First-principles data

Task: estimate the HSE12s result for the (010) surface plane of monoclinic YC (yttrium monocarbide) in C2/m (slab thickness = 5.2 Å).
Answer: density of states within about 0.2 eV of the Fermi level 0.583 states/eV per atom

Task: estimate the DFT-HSE06 result for a neutral Bi vacancy defect in rhombohedral Sr$_3$Bi$_2$ (tristrontium dibismuthide) in R$\bar{3}$c (calculated in a cell of 30 atoms).
Answer: theoretical widest gap near the Fermi level 0.449 eV, theoretical gap between filled and empty levels 0.000 eV, net spin moment of the cell 1 μB and largest spin moment on one atom 0.030 μB

Task: estimate the DFT-PBEsol result for trigonal nickel bismuth telluride (NiBiTe) in P3m1.
Answer: density of states within about 0.4 eV of the Fermi level 0.474 states/eV per atom

Q: What does DFT-r2SCAN give for Cu substituting for Ni (next to 1 Ge, 3 Ni, 6 Ru and 4 Si) in Ru2Ni5Ge2Si2 in P3m1 (1 in 15) (remark: doubtful)?
A: The substitution energy is 0.65 eV.

Task: estimate the DFT-PBEsol result for orthorhombic intermetallic Ca$_3$Zn$_4$ in Immm.
Answer: bulk modulus 37 GPa

Task: estimate the DFT (LDA) result for monoclinic intermetallic Co$_2$Ni$_3$Al$_5$ in C2/m.
Answer: density of states within about 0.4 eV of the Fermi level 0.586 states/eV per atom

Task: estimate the DFT-r2SCAN result for the (110) surface plane of tetragonal LaSb (lanthanum antimonide) in P4/mmm (slab thickness = 14.6 Å).
Answer: mean distance to the nearest neighbour 3.390 Å, distance between the film's outermost nuclei 12.07 Å and shortest distance between two atoms 3.315 Å

Q: What does r²SCAN+D3(BJ) give for monoclinic Ga$_4$Ge$_4$Te$_3$S in Pm?
A: The formation energy is -0.34 eV per atom.